Calculated properties

rev-vdW-DF2 gives SiF4 on NbSi2(10-12) with Si termination and an Cl precoverage of 5.2 per nm² (slab cell with a surface area of 1.53 nm²) a maximum F-Si bond length within the adsorbate of 1.58 angstrom. rev-vdW-DF2 gives SiF4/IrSi(011) (b < a < c setting, Si-terminated) with 5.1 Cl/nm² preadsorbed (slab cell with a surface area of 1.57 nm²) a maximum F-Si bond length within the adsorbate of 1.58 angstrom.